Simulation summary

We ran r²SCAN on double perovskite Ba2InTaO6 and found that its calculated Eg^dir is 4.85 eV.

When the (100) BaHfSe3 surface [Pnma] is calculated with r2SCAN+rVV10, the surface energy is 0.7 J/m^2.

We ran r²SCAN on Cs2RbYH5F [I4mm] and found that its theoretical density is 3.29 g/cm3 and its cohesive energy per atom is 2.80 eV/atom.

We ran r2SCAN+U on RbNi2AlO6 [R-3] and found that its cell volume per atom is 14 Å3/atom.

When the (001) Li5Au6Al surface [P2/m] is calculated with r²SCAN, the workfunction is 3.9 eV.

When AgZn2GaO4 [I-42m] is calculated with r²SCAN, the total magnetic moment per atom is 0.0 μ_B/atom.

When CsHf6Si10Te2 [P-4m2] is calculated with r2SCAN+rVV10, the total magnetic moment per atom is 0.0 μ_B/atom.

We ran r2SCAN+U ΔSCF, scaled to measurement on NaLiCaI4 [Pnma] and found that its estimated lowest 4f→5d absorption energy of Ce³⁺ is 3.23 eV.

When MgZr3N4 [Pm-3m] is calculated with r²SCAN, the bulk modulus K is 244 GPa.

We ran r²SCAN on CdZnO2 [Pna21] and found that its total magnetic moment per atom is 0.0 μ_B/atom.

When Cs2Cu2TiSnO6 [P21/m] is calculated with r2SCAN+rVV10, the shear modulus of elasticity is 14 GPa and the Young's modulus of elasticity is 37 GPa.

When the (021) ThGe2 surface [Cmcm] is calculated with r²SCAN, the workfunction is 4.2 eV.

When Co3NiCu8 [P3m1] is calculated with r²SCAN, the bulk modulus K is 179 GPa.

We ran HSE06 on PbSnS2 [Pm] and found that its calculated Eg^dir is 1.45 eV.

Experiment gives MgSO4 (orthorhombic) a density of 2.908 g/cm³ (calculated from X-ray cell). Experiment gives MgSO4 (phase not stated) a cohesive energy of 2708.1 kJ/mol (enthalpy of atomisation at 298 K). When MgSO4 [I-4] is calculated with r²SCAN, the theoretical density is 1.95 g/cm3, the energy above the convex hull of competing phases is 63 meV per atom and the cohesive energy per atom is 4.73 eV/atom.

We ran r2SCAN+D4 on HgSbAs [R3m] and found that its shear modulus of elasticity is 9 GPa and its Young's modulus of elasticity is 23 GPa.

We ran r²SCAN on the (100) half-Heusler ZrCoBi surface (ISPIN = 1) (remark: may be polar) and found that its surface energy is 1.9 J/m^2.

We ran r2SCAN+rVV10 on ScAsO3 [P6322] and found that its calculated bandgap energy is 3.1 eV.

When the (211) FeCoSi2 surface [Fm-3m] is calculated with r²SCAN (remark: on (211), with the saddle 0.30 eV below the gas), the r²SCAN barrier height Eb for dissociative chemisorption of gaseous H2 is 0 eV.

We ran r2SCAN+U on Cs8Mo3AsO16 [P-1] and found that its shear modulus of elasticity is 8 GPa and its Young's modulus of elasticity is 22 GPa.

When Cu2CoGe [Pmmn] is calculated with r²SCAN, the cell volume per atom is 12 Å3/atom.

When the (213) chalcopyrite MgGeSb2 surface is calculated with r2SCAN+rVV10 (remark: may be polar), the surface energy is 0.7 J/m^2.

We ran r²SCAN on ZnTaN2 [P3m1] and found that its total magnetic moment per atom is 0.0 μ_B/atom.

We ran r2SCAN+rVV10 on the (2-1-12) HoAlTeO6 surface [P312] (remark: 4f levels left out) and found that its ionisation energy I at the semilocal level is 8.16 eV and its electron affinity χ from a semilocal functional is 3.86 eV.